Calculated properties

According to HSE06 ΔSCF on r2SCAN+rVV10 geometries, a surface Zn atom (bonded to O and 2 F, and to O of the adsorbate; 0.9 Å below the adsorbate-free surface's top heavy atom) beside intact adsorbed EtOH on fluorinated ZnO(101̄0) surface of wurtzite, 11.9 F per nm² (0.75 nm⁻² coverage) (remark: its lab check passed, but had no case like this; the surface is metastable, as it has a lower form; its calibration, in a metal, may not carry over) has a Zn 2p3/2 core ionization energy (relative to the vacuum level of the surface with no adsorbate, calibrated using one experimental peak) of 1028.06 eV.
At the r2SCAN ΔSCF on r2SCAN+rVV10 geometries level, a Zn atom (bonded to 2 C, and to 4 W of the surface) of intact adsorbed ZnEt2 on pristine W(110) (0.88 nm⁻² coverage) (remark: its lab check passed, but had no case like this; its calibration, in a metal, may not carry over; at best metastable, as a reacted form is lower) shows a BE(Zn 2p3/2) relative to the Fermi edge with single-line experimental calibration of 1021.14 eV.
According to HSE06 ΔSCF on r2SCAN+rVV10 geometries, a surface Zn atom (bonded to 3 S, and to Cl of the adsorbate; 2.0 Å below the adsorbate-free surface's top heavy atom) beside reacted HCl (split into Cl (on Zn) and H (on S)) on zinc-blende ZnS(110) surface with one H₂S for every top-layer Zn, a third of them dissociated into SH and H (0.82 nm⁻² coverage) (remark: its lab check passed, but had no case like this; the surface is metastable, as it has a lower form; its calibration, in a metal, may not carry over; other products may be lower) has a Zn 2p3/2 core ionization energy (relative to the vacuum level of the surface with no adsorbate, calibrated using one experimental peak) of 1026.41 eV.
At the r2SCAN ΔSCF on HSE06 geometries level, an added Zn atom (bonded to 4 O at 1.92 to 2.00 Å; 5.2 Å into the amorphous Al2O3 from the interface) at Zn on Al's site (charge -1; 5.2 Å into the amorphous Al2O3 from the interface) in a stack of amorphous Al2O3 on amorphous InGaZn4O7 (remark: atoms' shifts narrowly missed their lab check; one small model of the interface) shows a core-level Zn 2p3/2 binding energy (on a scale that puts the mean O 1s line of the amorphous Al2O3 at 531 eV, calibrated to one measured line of each element) of 1021.31 eV.
According to PBEsol ΔSCF on r2SCAN+rVV10 geometries, a Zn atom (bonded to 3 Cu of the surface) of the adsorbed product of the step ZnEt* → Zn* + Et* (earlier: ZnEt2 dissociates at its bond to Et) on pristine Cu(111) (1.14 nm⁻² coverage) (remark: its lab check passed, but had no case like this; its calibration, in a metal, may not carry over; the product may have lower forms) has a BE(Zn 2p3/2) relative to the Fermi edge with single-line experimental calibration of 1021.49 eV.
At the HSE06 ΔSCF on r2SCAN+rVV10 geometries level, a Zn atom (bonded to 2 C, and to O of the surface) of intact adsorbed ZnEt2 on amorphous InGaZnO4 with 6.9 OH per nm² (coverage 0.43 per nm²) (remark: its lab check passed, but had no case like this; one small patch, and a learned potential made the glass; the surface is metastable, as it has a lower form; its calibration, in a metal, may not carry over) shows a Zn 2p3/2 core ionization energy (relative to the vacuum level of the surface with no adsorbate, calibrated using one experimental peak) of 1026.47 eV.